First-principles data

Rb₂Cr₂O₇ (space group C2/c) (ε_[010] = -3%, uniaxial) was studied in LDA, where its d_max from Rb to its first coordination shell equals 2.927 Å and its avg. transverse strain εT equals 0.293 %.